DFT results

Formula & Space group & System & Method & Calculated band gap in LDA [eV] \\
\hline
ZnBaOTe & P6$_3$mc, No. 186 & compare: mixture & LDA & 2.05 \\